| crystal | space group | case | functional | result |
|---|---|---|---|---|
| InMgBi | No. 216 | at a pressure of 3 GPa | DFT-HSE06 | softest optical mode frequency at q = 0 (negative if unstable) 104.8 cm^-1 |
| MoTa<sub>2</sub>W<sub>3</sub> | No. 38 | - | DFT-r2SCAN | density ρ 17.01 g/cm^3; ⟨d<sub>NN</sub>⟩ 2.758 Å; lattice parameter a 3.202 Å; lattice parameter b 4.526 Å; lattice parameter c 13.60 Å; avg. NN distance at the Mo site (14 neighbors) 2.961 Å |
| BaAl2Se4 | I422 | - | DFT-PBEsol | directionally averaged hole effective mass (harmonic mean) 0.567 mₑ; polycrystalline shear modulus in the Voigt-Reuss-Hill approximation 18.78 GPa; VRH-averaged elastic modulus E 47.08 GPa; elastic stiffness coefficient c<sub>11</sub> 49.23 GPa; elastic stiffness coefficient c<sub>12</sub> 18.35 GPa |
| Hg<sub>2</sub>SeTe | No. 156 | uniaxial strain ε = +1.5% along [1-100] | rev-vdW-DF2 | cell volume per atom 33.8 Å³ per atom |